With DFT-r2SCAN, we obtain for an In atom (bonded to 6 O; 3.90 Å from the defect) at an O vacancy (charge 0; the missing O was bonded to 2 In and 1 Zn; nearest metals In at 1.7 Å, In at 2.0 Å, Zn at 2.6 Å, Ga at 3.4 Å and Ga at 3.7 Å) in amorphous InGaZnO4 (remark: not checked against measurements; a learned potential made the glass; with the core hole its sign may differ) an In 1s BE shift (initial state only) vs. mean In BE of the defect-free film of -0.15 eV and an In 1s BE shift (initial state only, same atom, defective minus pristine) of -0.09 eV.
With DFT-r2SCAN, we obtain for an In atom (with a share of the trapped electrons; neighbours O at 2.18, 2.25 and 2.27 Å; nearest metal Zn at 2.56 Å; 3.16 Å from the defect) at an O vacancy holding one H (charge -1; as H on metal; the missing O was bonded to 2 In and 2 Zn; nearest metals Zn at 1.9 Å, In at 2.1 Å, In at 2.1 Å, Zn at 2.5 Å and In at 3.2 Å) in amorphous 5:1:6 indium-gallium-zinc oxide (remark: not checked against measurements; a learned potential made the glass; it may ionize in a larger cell; metals trap two of the electrons, and in HSE06 such forms are almost never as stable as charge +1; without the cell's charged background, about 0.2 eV higher per unit of positive charge; with the core hole its sign may differ) an In 1s BE shift (initial state only) vs. mean In BE of the defect-free film of 0.25 eV and an In 1s BE shift (initial state only, same atom, defective minus pristine) of -0.27 eV.
Calculations on an In atom (bonded to 5 O; to 4 O without the defect; 2.59 Å from the defect) at interstitial H (charge +1; as a hydroxyl; nearest metals In at 2.6 Å, Zn at 2.6 Å, In at 2.7 Å, In at 3.1 Å and In at 3.2 Å) in In-Zn-O in the amorphous phase (In:Zn at. ratio 2:1) with DFT-r2SCAN (remark: not checked against measurements; a learned potential made the glass; includes a lasting rearrangement of the glass; without the cell's charged background, about 0.2 eV higher per unit of positive charge; with the core hole its sign may differ) yield an In 1s BE shift (initial state only) vs. mean In BE of the defect-free film of 0.34 eV and an In 1s BE shift (initial state only, same atom, defective minus pristine) of 0.10 eV.
With DFT-r2SCAN, we obtain for an In atom (with a share of the trapped electrons; neighbours O at 2.09, 2.20, 2.20 and 2.26 Å; nearest metal Zn at 2.61 Å; 4.48 Å from the defect) at interstitial H (charge -1; as a hydroxyl; nearest metals Zn at 2.4 Å, Zn at 2.4 Å, Zn at 2.6 Å, Ga at 2.7 Å and Ga at 2.8 Å) in amorphous 1:3:6 indium-gallium-zinc oxide (remark: not checked against measurements; a learned potential made the glass; metals trap two of the electrons, and in HSE06 such forms are almost never as stable as charge +1; includes a lasting rearrangement of the glass; without the cell's charged background, about 0.2 eV higher per unit of positive charge; with the core hole its sign may differ) an In 1s BE shift (initial state only) vs. mean In BE of the defect-free film of 0.36 eV and an In 1s BE shift (initial state only, same atom, defective minus pristine) of 0.41 eV.
Calculations on an In atom (bonded to 5 O; 3.51 Å from the defect) at an O vacancy holding one H (charge +1; as H on metal; the missing O was bonded to 2 In and 1 Zn; nearest metals In at 2.0 Å, Zn at 2.1 Å, In at 2.1 Å, Ga at 3.5 Å and In at 3.5 Å) in amorphous 4:2:3 indium-gallium-zinc oxide with DFT-r2SCAN (remark: not checked against measurements; a learned potential made the glass; without the cell's charged background, about 0.2 eV higher per unit of positive charge; with the core hole its sign may differ) yield an In 1s BE shift (initial state only) vs. mean In BE of the defect-free film of 0.69 eV and an In 1s BE shift (initial state only, same atom, defective minus pristine) of 0.13 eV.
With DFT-r2SCAN, we obtain for an In atom (bonded to 5 O; to 6 O without the defect; 2.38 Å from the defect) at an O vacancy (charge +2; the missing O was bonded to 4 In; nearest metals In at 2.4 Å, In at 2.6 Å, In at 2.6 Å, In at 2.7 Å and Ga at 3.8 Å) in amorphous In-Ga-Zn oxide (In:Ga:Zn = 3:2:1) (remark: not checked against measurements; a learned potential made the glass; without the cell's charged background, about 0.2 eV higher per unit of positive charge; with the core hole its sign may differ) an In 1s BE shift (initial state only) vs. mean In BE of the defect-free film of -0.10 eV and an In 1s BE shift (initial state only, same atom, defective minus pristine) of -0.07 eV.
With DFT-r2SCAN, we obtain for an In atom (bonded to 5 O; 2.16 Å from the defect) at an O vacancy (charge 0; the missing O was bonded to 2 In and 2 Zn; nearest metals Zn at 1.7 Å, In at 2.2 Å, In at 2.6 Å, Zn at 3.0 Å and Ga at 3.1 Å) in amorphous In-Ga-Zn oxide (In:Ga:Zn = 1:1:2) (remark: not checked against measurements; a learned potential made the glass; with the core hole its sign may differ) an In 1s BE shift (initial state only) vs. mean In BE of the defect-free film of 0.63 eV and an In 1s BE shift (initial state only, same atom, defective minus pristine) of 0.82 eV.
With DFT-r2SCAN, we obtain for an In atom (bonded to 5 O; 2.86 Å from the defect) at an O vacancy (charge +2; the missing O was bonded to 4 In; nearest metals In at 2.1 Å, In at 2.2 Å, In at 2.9 Å, In at 3.0 Å and In at 3.9 Å) in amorphous In2O3 (remark: not checked against measurements; a learned potential made the glass; without the cell's charged background, about 0.2 eV higher per unit of positive charge; with the core hole its sign may differ) an In 1s BE shift (initial state only) vs. mean In BE of the defect-free film of 0.29 eV and an In 1s BE shift (initial state only, same atom, defective minus pristine) of 0.19 eV.
With DFT-r2SCAN, we obtain for an In atom (bonded to 4 O; to 6 O without the defect; 3.62 Å from the defect) at interstitial H (charge -1; as a hydroxyl; nearest metals Ga at 2.4 Å, In at 2.6 Å, In at 2.7 Å, Ga at 2.8 Å and Ga at 2.9 Å) in In-Ga-O in the amorphous phase (In:Ga at. ratio 1:1) (remark: not checked against measurements; a learned potential made the glass; the structure isn't a minimum in HSE06; metals trap two of the electrons, and in HSE06 such forms are almost never as stable as charge +1; includes a lasting rearrangement of the glass; without the cell's charged background, about 0.2 eV higher per unit of positive charge; with the core hole its sign may differ) an In 1s BE shift (initial state only) vs. mean In BE of the defect-free film of 0.12 eV and an In 1s BE shift (initial state only, same atom, defective minus pristine) of 0.53 eV.
Calculations on an In atom (bonded to 6 O; 3.91 Å from the defect) at an O vacancy (charge 0; the missing O was bonded to 1 In, 1 Ga and 1 Zn; nearest metals Ga at 1.4 Å, In at 1.8 Å, Zn at 2.0 Å, In at 3.6 Å and In at 3.8 Å) in amorphous In-Ga-Zn oxide (In:Ga:Zn = 2:1:1) with DFT-r2SCAN (remark: not checked against measurements; a learned potential made the glass; with the core hole its sign may differ) yield an In 1s BE shift (initial state only) vs. mean In BE of the defect-free film of -0.31 eV and an In 1s BE shift (initial state only, same atom, defective minus pristine) of -0.10 eV.
With DFT-r2SCAN, we obtain for an In atom (bonded to 6 O; 2.55 Å from the defect) at an O vacancy (charge +2; the missing O was bonded to 2 In and 1 Ga; nearest metals In at 2.4 Å, In at 2.5 Å, Ga at 3.0 Å, In at 3.2 Å and Ga at 3.4 Å) in In-Ga-O in the amorphous phase (In:Ga at. ratio 3:1) (remark: not checked against measurements; a learned potential made the glass; without the cell's charged background, about 0.2 eV higher per unit of positive charge; with the core hole its sign may differ) an In 1s BE shift (initial state only) vs. mean In BE of the defect-free film of 0.49 eV and an In 1s BE shift (initial state only, same atom, defective minus pristine) of 0.41 eV.
With DFT-r2SCAN, we obtain for an In atom (neighbours O at 2.09, 2.17, 2.18, 2.21, 2.34 and 2.54 Å; nearest metal Zn at 3.07 Å; 3.59 Å from the defect) at an O vacancy (charge +2; the missing O was bonded to 2 In and 2 Zn; nearest metals In at 2.4 Å, Zn at 2.7 Å, In at 2.8 Å, Zn at 3.2 Å and In at 3.6 Å) in amorphous 2:1:2 indium-gallium-zinc oxide (remark: not checked against measurements; a learned potential made the glass; includes a lasting rearrangement of the glass; without the cell's charged background, about 0.2 eV higher per unit of positive charge; with the core hole its sign may differ) an In 1s BE shift (initial state only) vs. mean In BE of the defect-free film of 0.41 eV and an In 1s BE shift (initial state only, same atom, defective minus pristine) of 0.42 eV.
Calculations on an In atom (bonded to 4 O and 1 H; to 5 O without the defect; 1.90 Å from the defect) at interstitial H (charge -1; as H on metal; nearest metals In at 1.7 Å, In at 1.9 Å, In at 2.7 Å, In at 2.8 Å and In at 3.4 Å) in amorphous In-Zn oxide (In:Zn = 1:1) with DFT-r2SCAN (remark: not checked against measurements; a learned potential made the glass; usually not the lowest form at this charge; without the cell's charged background, about 0.2 eV higher per unit of positive charge; with the core hole its sign may differ) yield an In 1s BE shift (initial state only) vs. mean In BE of the defect-free film of 0.39 eV and an In 1s BE shift (initial state only, same atom, defective minus pristine) of 0.30 eV.
Calculations on an In atom (bonded to 6 O; 3.05 Å from the defect) at interstitial H (charge -1; as H on metal; nearest metals Zn at 1.7 Å, In at 2.0 Å, Zn at 3.0 Å, In at 3.0 Å and Zn at 3.5 Å) in amorphous 2:1:3 indium-gallium-zinc oxide with DFT-r2SCAN (remark: not checked against measurements; a learned potential made the glass; usually not the lowest form at this charge; without the cell's charged background, about 0.2 eV higher per unit of positive charge; with the core hole its sign may differ) yield an In 1s BE shift (initial state only) vs. mean In BE of the defect-free film of -0.20 eV and an In 1s BE shift (initial state only, same atom, defective minus pristine) of 0.04 eV.
Calculations on an In atom (with a share of the trapped electrons; neighbours O at 2.12, 2.14, 2.30 and 2.37 Å; nearest metal In at 2.87 Å; 1.69 Å from the defect) at an O vacancy holding one H (charge -1; as H on metal; the missing O was bonded to 2 In and 2 Zn; nearest metals In at 1.3 Å, In at 1.7 Å, In at 2.8 Å, Zn at 3.8 Å and Ga at 3.8 Å) in amorphous 3:1:2 indium-gallium-zinc oxide with DFT-r2SCAN (remark: not checked against measurements; a learned potential made the glass; metals trap two of the electrons, and in HSE06 such forms are almost never as stable as charge +1; without the cell's charged background, about 0.2 eV higher per unit of positive charge; with the core hole its sign may differ) yield an In 1s BE shift (initial state only) vs. mean In BE of the defect-free film of 0.20 eV and an In 1s BE shift (initial state only, same atom, defective minus pristine) of 0.45 eV.
Calculations on an In atom (with a share of the trapped electrons; neighbours O at 2.07, 2.21, 2.24 and 2.33 Å; nearest metal In at 2.84 Å; 2.47 Å from the defect) at interstitial H (charge -1; as a hydroxyl; nearest metals In at 2.4 Å, In at 2.5 Å, In at 2.8 Å, In at 2.9 Å and In at 2.9 Å) in amorphous 4:1:1 indium-gallium-zinc oxide with DFT-r2SCAN (remark: not checked against measurements; a learned potential made the glass; it may ionize in a larger cell; metals trap two of the electrons, and in HSE06 such forms are almost never as stable as charge +1; includes a lasting rearrangement of the glass; without the cell's charged background, about 0.2 eV higher per unit of positive charge; with the core hole its sign may differ) yield an In 1s BE shift (initial state only) vs. mean In BE of the defect-free film of 0.28 eV and an In 1s BE shift (initial state only, same atom, defective minus pristine) of 0.70 eV.
Calculations on an In atom (bonded to 5 O; to 6 O without the defect; 2.33 Å from the defect) at an O vacancy (charge +2; the missing O was bonded to 3 In; nearest metals In at 2.1 Å, In at 2.2 Å, In at 2.3 Å, In at 3.2 Å and In at 3.3 Å) in amorphous 3:1:1 indium-gallium-zinc oxide with DFT-r2SCAN (remark: not checked against measurements; a learned potential made the glass; without the cell's charged background, about 0.2 eV higher per unit of positive charge; with the core hole its sign may differ) yield an In 1s BE shift (initial state only) vs. mean In BE of the defect-free film of 0.45 eV and an In 1s BE shift (initial state only, same atom, defective minus pristine) of 0.57 eV.
With DFT-r2SCAN, we obtain for an In atom (bonded to 5 O; to 6 O without the defect; 2.77 Å from the defect) at an O vacancy holding two H (charge +2; as one H on metal and a hydroxyl; the missing O was bonded to 4 In and 1 Zn; nearest metals Zn at 2.0 Å, In at 2.3 Å, In at 2.6 Å, In at 2.7 Å and In at 2.8 Å) in In-Zn-O in the amorphous phase (In:Zn at. ratio 5:1) (remark: not checked against measurements; a learned potential made the glass; without the cell's charged background, about 0.2 eV higher per unit of positive charge; with the core hole its sign may differ) an In 1s BE shift (initial state only) vs. mean In BE of the defect-free film of 0.48 eV and an In 1s BE shift (initial state only, same atom, defective minus pristine) of 0.21 eV.
Calculations on an In atom (bonded to 5 O; 2.36 Å from the defect) at an O vacancy (charge +2; the missing O was bonded to 2 In and 2 Zn; nearest metals In at 2.4 Å, Zn at 2.5 Å, Zn at 2.5 Å, In at 2.7 Å and Zn at 3.0 Å) in amorphous 5:1:3 indium-gallium-zinc oxide with DFT-r2SCAN (remark: not checked against measurements; a learned potential made the glass; without the cell's charged background, about 0.2 eV higher per unit of positive charge; with the core hole its sign may differ) yield an In 1s BE shift (initial state only) vs. mean In BE of the defect-free film of 0.54 eV and an In 1s BE shift (initial state only, same atom, defective minus pristine) of 0.44 eV.
With DFT-r2SCAN, we obtain for an In atom (bonded to 6 O; 3.89 Å from the defect) at an O vacancy holding two H (charge +2; as one H on metal and a hydroxyl; the missing O was bonded to 2 In and 1 Ga; nearest metals Ga at 1.9 Å, In at 2.1 Å, In at 2.2 Å, Ga at 3.2 Å and Ga at 3.2 Å) in amorphous In-Ga-Zn oxide (In:Ga:Zn = 1:3:2) (remark: not checked against measurements; a learned potential made the glass; without the cell's charged background, about 0.2 eV higher per unit of positive charge; with the core hole its sign may differ) an In 1s BE shift (initial state only) vs. mean In BE of the defect-free film of 0.74 eV and an In 1s BE shift (initial state only, same atom, defective minus pristine) of 0.11 eV.